Simulation summary

| Crystal | Space group | Case | Method | off-center displacement of S [Å] |
|---|---|---|---|---|
| beta-Ga2O3 | C2/m | S_O, off-site S on a threefold O site with two octahedral Ga neighbors, q = +2 | r²SCAN | 0.68 |